At the r2SCAN+rVV10 level, H2 adsorbed on hydroxylated β-Ga2O3(010), with 5.8 terminal OH and 5.8 bridging OH per nm² (coverage 0.73 per nm², intact) shows a shortest nonbonded distance from adsorbate H to surface Ga of 2.72 Å and a largest change in H-H bond length on adsorption of 0.007 Å.